First-principles data

Compound, Case, Theory, Remark, Quadrupole coupling C_Q of ¹¹⁵In [MHz]
amorphous InGaZnO4 cooled from the melt at 270 K/ps, "In atom (bonded to 6 O at 2.08 to 2.37 Å), no defects, quench #5", HSE06 on r²SCAN geometries, "such values missed their lab check, which had only other elements; a learned potential made the glass; the sign means little, as η is near 1", -136